Simulation summary

Neutral interstitial S in Cd₅ZnSTe₅ (Pmm2, No. 25) (relative to the pure elements, supercell of 24 atoms) was studied in SG4 (remark: doubtful: it includes the strain energy of another functional's geometry), where its energy of formation equals 0.7 eV.
Within r2SCANh, In substituting for Si (6-fold site) in HfGe2Si3N8 (C2/m) (1 in 6) is found to have a calculated E_gap (HOMO-LUMO) of 0.000 eV.
Within vdW-DF3-opt2, the InGa₂N₂As(010) surface (Imm2, No. 44) (3.6 Å thick film) is found to have a surface energy σ of 0.6 J m-2.
A Sb substitutional on Bi in Sr₂In₂Bi₂As (strontium indium bismuth arsenide) (C2/m, No. 12) (1-in-8 replacement) was studied in HSE06, where its electronic density of states near the Fermi level (within about 0.4 eV) equals 0.267 states/eV per atom.
A neutral Al antisite on the Ru site in RuCuAl₃ intermetallic (I4mm, No. 107) (relative to the pure elements, supercell of 25 atoms) was studied in PBEsol, where its energy of formation equals 2.4 eV.
Within PBEsol, Mg₃La₃Ir₂Au intermetallic (P6̄2m, No. 189) is found to have a formation energy per atom of -0.6 eV atom⁻¹.
Within r²SCAN, Hf₂PtNiSi₂ (hafnium platinum nickel silicide) (R3m, No. 160) is found to have a formation energy per atom of -1.0 eV atom⁻¹.
Within PBEsol, Zr substituting for La in La3Ru2 (R-3c) (1 in 18) is found to have an electronic density of states near the Fermi level (within about 0.4 eV) of 0.638 states/eV per atom.
Ti substituting for Nb in NbMo3 (P4/mmm) (1 in 8) was studied in PET-OMAD-S (machine-learned potential), where its substitution energy equals -0.2 eV.
C substituting for N in Ca2IrInN (P4/mmm) (1 in 6) was studied in PBEsol, where its substitution energy equals 1.1 eV.
A (010)-oriented surface of Au₅Zn₂Al₂ intermetallic (C2/m, No. 12) (4.4 Å thick film) was studied in r²SCAN, where its mean nearest-neighbour distance equals 2.637 Å, its slab thickness between the outermost nuclei equals 2.357 Å and its shortest interatomic distance equals 2.623 Å.
Within r²SCAN, a (112̄0)-oriented surface of RuNi₂Cu intermetallic (R3m, No. 160) (5.1 Å thick film) is found to have a workfunction of 4.4 eV.